Calculated properties

crystal, case, functional, remark, result
"thermal ALD of iridium on the Ir(111) surface with (methylcyclopentadienyl)(1,5-cyclooctadiene)iridium(I), O2 and CH3OH dosed in that order", "doses: 10 Pa for 2 s then 100 Pa for 10 s then 100 Pa for 10 s, with 5 s purges, cod: 1,5-cyclooctadiene", a mean-field microkinetic model on r2SCAN+rVV10//rev-vdW-DF2 (worse than guessing on published processes), "this model missed its lab check; the model has no sink for the precursor's carbon, so any that stays limits growth", "ALD window lower temperature limit, 50–400 °C scan 300 °C"
"thermal ALD of Ru on Ru(0001) from Ru(C6H6)(tmm), then HCOOH", "doses: 10 Pa for 2 s then 100 Pa for 10 s, with 5 s purges, tmm: trimethylenemethane", a mean-field microkinetic model on optB88-vdW//rev-vdW-DF2 (worse than guessing on published processes), "this model missed its lab check; the model has no sink for the precursor's carbon, so any that stays limits growth", "ALD window lower temperature limit, 50–400 °C scan 375 °C"
"thermal ALD of Rh on Rh(111) from RhCl3, then B2H6", "doses: 10 Pa for 2 s then 100 Pa for 10 s, with 5 s purges", a mean-field microkinetic model on RPBE//rev-vdW-DF2 (worse than guessing on published processes), "this model missed its lab check; saturation is unsure, as dense layers rebuild the surface", "ALD window lower temperature limit, 50–400 °C scan 50 °C; highest temperature of the ALD window, scanned from 50 to 400 °C 250 °C"
thermal ALD of Mo on Mo(110) using MoF6 and Si2H6, "doses: 10 Pa for 2 s then 100 Pa for 10 s, with 5 s purges", a mean-field microkinetic model on rev-vdW-DF2 (worse than guessing on published processes), "this model missed its lab check; some by-products' volatility is assumed; rests on which adsorbates are assumed to crowd each other; the precursor may go on decomposing, so the real window may end far lower; the film may be impure; by-products leave only because the model's crowding weakens their binding", "ALD window lower temperature limit, 50–400 °C scan 75 °C; highest temperature of the ALD window, scanned from 50 to 400 °C 400 °C"